bixbyite diindium trioxide, Zr$_{\mathrm{In}}$-F$_{\mathrm{i}}$ complex, charge +1, spin 1/2, on the In site with 6 O at a mean 2.19 Å, about C1 symmetry, nucleus: In with 6 O at 2.11 to 2.22 Å, 4.67 Å from the atom with the most spin | r²SCAN on HSE06 geometries (remark: a lower, rearranged state exists) | quadrupolar coupling constant C$_{Q}$ of ¹¹⁵In -100 MHz | ∫(ρ↑ − ρ↓) dV over the atom's Voronoi cell 0.001 electrons